Computed values

CoPt12Pd3 in P4/mmm
functional: EAM (force field)
elastic constant C44: 85.41 GPa
Poisson's ratio (Hill average): 0.390
longitudinal speed of sound in a polycrystal: 4.408 km/s
transverse speed of sound in a polycrystal: 1.873 km/s
elastic Debye temperature: 257.5 K